With r2SCAN, we obtain for Ta4W3Fe in Pmmm a formation enthalpy of -0.1 eV/atom. With r2SCAN, we obtain for MnTlTeO6 in P312 a formation enthalpy of -1.3 eV/atom. Calculations on Co2RhSe6 in C2/m with r2SCAN yield a formation enthalpy of -0.4 eV/atom. Calculations on Ni12Y2P7 in P-3 with r2SCAN yield a formation enthalpy of -0.8 eV/atom. Calculations on AgPdSr2N in P4/mmm with r2SCAN yield a formation enthalpy of -0.5 eV/atom. Calculations on Ag5Zr in P4/mmm with r2SCAN yield a formation enthalpy of 0.0 eV/atom. With r2SCAN, we obtain for LuLi3Sb2 in P-3m1 a formation enthalpy of -0.9 eV/atom. With r2SCAN, we obtain for RhHf2Sc in Immm a formation enthalpy of -0.5 eV/atom. Calculations on In5PdCa in P4/mmm with r2SCAN yield a formation enthalpy of -0.5 eV/atom. With r2SCAN, we obtain for Li3PaPu2S6 in C2/m a formation enthalpy of -1.9 eV/atom. With r2SCAN, we obtain for MnLaOTe2 in C2/m a formation enthalpy of -1.8 eV/atom. Calculations on NiTaSi in Pnma with r2SCAN yield a formation enthalpy of -0.7 eV/atom. Calculations on FrHgBr2Cl in P4/mmm with r2SCAN+rVV10 yield a formation enthalpy of -1.3 eV/atom. Calculations on Pt3MgCa2Si4 in P-4m2 with r2SCAN yield a formation enthalpy of -0.9 eV/atom. Calculations on AgTeO2F in P21/m with r2SCAN+rVV10 yield a formation enthalpy of -1.1 eV/atom. Calculations on Ag3SbTe3 in R-3 with r2SCAN+rVV10 yield a formation enthalpy of -0.1 eV/atom. Calculations on Sc4YS4 in C2/m with r2SCAN yield a formation enthalpy of -1.9 eV/atom. With r2SCAN, we obtain for Pd14NiCo in Amm2 a formation enthalpy of 0.0 eV/atom. Calculations on Cr4AuGaC2 in P-6m2 with r2SCAN yield a formation enthalpy of 0.0 eV/atom. Calculations on VNbTi2 in F-43m with r2SCAN yield a formation enthalpy of 0.0 eV/atom. Calculations on CaLa3Rh2 in C2/m with r2SCAN yield a formation enthalpy of -0.5 eV/atom. With r2SCAN, we obtain for Ga2RhRu in Fm-3m a formation enthalpy of -0.6 eV/atom. Calculations on BiNi2Sc2 in P4/mbm with r2SCAN yield a formation enthalpy of -0.5 eV/atom. Calculations on YPbLiF6 in P-31c with r2SCAN yield a formation enthalpy of -3.5 eV/atom.